Formula  Space group  expt.  Functional  Bulk elastic modulus [GPa]
γ-Ge2SiN4  -  -  r2SCAN  275
wurtzite CdTe  P63mc  CdTe (zincblende, F-43m): bulk modulus 42 GPa  bond-order (force field)  37